First-principles data

Q: What does B3LYP give for La2YAlO6 (Pm)?
A: The calculated band gap Eg is 4.97 eV.